Simulation summary

elementary step CHCO* + * → CHC* + O* on Cu(111); harmonic transition-state theory on optB88-vdW//rev-vdW-DF2 (remark: the same calculation in rev-vdW-DF2 missed its lab check on barriers); log10 of the forward rate constant in s⁻¹ (200 °C): -12.4; log10 of the forward rate constant in s⁻¹ (300 °C): -8.2; log10 of the forward rate constant in s⁻¹ (400 °C): -5.2; log10 of the backward rate constant in s⁻¹ (300 °C, per site at unit coverages): 1.5